1. CoRb2F6 (space group Fm-3m, #225), at 300 kelvin: r2SCAN+U median free path (heat carriers) 8.4 nm, median speed (heat carriers) 1.6 km/s, median lifetime (heat carriers) 4.8 ps
2. Mo3InLiO8 (space group P3m1, #156), at 300 kelvin: r2SCAN+U median free path (heat carriers) 71 nm, median speed (heat carriers) 3.7 km/s, median lifetime (heat carriers) 17 ps
3. ThSm2S5 (space group Pnma, #62), at 300 kelvin: r2SCAN median free path (heat carriers) 37 nm, median speed (heat carriers) 2.3 km/s, median lifetime (heat carriers) 14 ps
4. K2SiAs2 (space group Ibam, #72), at 300 kelvin: r2SCAN+rVV10 median free path (heat carriers) 18 nm, median speed (heat carriers) 2.1 km/s, median lifetime (heat carriers) 6.8 ps
5. WMo3Se8 (space group P-6m2), at 600 K: r2SCAN+rVV10 median free path (heat carriers) 62 nm, median speed (heat carriers) 2.7 km/s, median lifetime (heat carriers) 17 ps
6. CuBa2Si2O7 (space group P-421m, #113), at 300 kelvin: r2SCAN median free path (heat carriers) 30 nm, median speed (heat carriers) 2.4 km/s, median lifetime (heat carriers) 10 ps
7. ilmenite-type VMnO3 (space group P-1, #2), at 300 kelvin: r2SCAN+U median free path (heat carriers) 40 nm, median speed (heat carriers) 3.7 km/s, median lifetime (heat carriers) 8.3 ps
8. Sn2Bi2Te5 (space group P-3m1, #164), at 300 kelvin: r2SCAN+rVV10 median free path (heat carriers) 13 nm, median speed (heat carriers) 1.1 km/s, median lifetime (heat carriers) 12 ps
9. AlCa3N3 (space group P21/c, #14), at 600 kelvin: r2SCAN median free path (heat carriers) 8.3 nm, median speed (heat carriers) 3.5 km/s, median lifetime (heat carriers) 1.8 ps
10. Mn2CoO6 (space group C2/m, #12), at 300 kelvin: r2SCAN+U+rVV10 median free path (heat carriers) 93 nm, median speed (heat carriers) 5.2 km/s, median lifetime (heat carriers) 17 ps
11. Sn2Mn3 (space group Pnma, #62), at 600 kelvin: r2SCAN median free path (heat carriers) 13 nm, median speed (heat carriers) 2.4 km/s, median lifetime (heat carriers) 4.8 ps
12. platinum disulfide (space group Fd-3m, #227), at 300 kelvin: r2SCAN median free path (heat carriers) 350 nm, median speed (heat carriers) 2.3 km/s, median lifetime (heat carriers) 150 ps
13. BaCu4TiO(PO4)4 (space group P4212), at 600 K: r2SCAN median free path (heat carriers) 7.9 nm, median speed (heat carriers) 2.3 km/s, median lifetime (heat carriers) 3.6 ps
14. D0a Ni3Mo, at 300 kelvin: r2SCAN median free path (heat carriers) 15 nm, median speed (heat carriers) 2.6 km/s, median lifetime (heat carriers) 7.0 ps
15. MgFeSiO4 (space group Pnma), at 300 K: r2SCAN+U median free path (heat carriers) 36 nm, median speed (heat carriers) 3.9 km/s, median lifetime (heat carriers) 8.1 ps
16. Er2BaSe4 (space group Pnma, #62), at 300 kelvin: r2SCAN+rVV10 median free path (heat carriers) 30 nm, median speed (heat carriers) 1.9 km/s, median lifetime (heat carriers) 15 ps